First-principles data

DFT-PBE run on vacancy-ordered double perovskite Rb2SnCl6 (space group Fm-3m) finished: direction-averaged optical dielectric constant = 2.722, direction-averaged n(0) = 1.650, Δn (n_e − n_o) = 0.000 [measured: refractive index = 1.658 (at 589 nm)]
DFT-PBEsol run on ZrSi2-type hafnium disilicide(001) slab, thickness t = 5.5 Å finished: mean density of states in a window of roughly ±0.2 eV centred on E_F = 0.444 states/eV per atom
DFT-PBEsol run on CuAgRh₂ (space group P1, triclinic) finished: mean density of states in a window of roughly ±0.4 eV centred on E_F = 1.090 states/eV per atom
DFT-PBEsol run on MoSeTe (space group P3̄m1, trigonal) finished: theoretical E_g = 0.40 eV
DFT-r2SCAN run on Ti2SeS (space group P-6m2), (11-20) surface, 9.8 Å film finished: mean density of states in a window of roughly ±0.2 eV centred on E_F = 0.735 states/eV per atom
WC run on FePt (iron platinum), (110)-cut slab, ~8 Å thick, outermost Fe replaced by Ni finished: mean density of states in a window of roughly ±0.2 eV centred on E_F = 0.865 states/eV per atom, spin polarization near the Fermi level = -24.03 %, maximum local spin moment = 3.056 Bohr magnetons
DFT-PBE run on Pb₃Ba(0001) slab (space group R3̄m, rhombohedral), thickness t = 14.3 Å finished: mean density of states in a window of roughly ±0.2 eV centred on E_F = 0.443 states/eV per atom
PET-OMAD-S (machine-learned potential) run on Hg₂Cd₂SeTe₃(112̄0) slab (space group R3m, rhombohedral), thickness t = 11.6 Å finished: surface energy per unit area = 0.20 J/m^2